Calculated properties

## BiCdMgLi2Sb (Pmm2)
GGA-PBEsol results
energy of formation: -0.4 eV per atom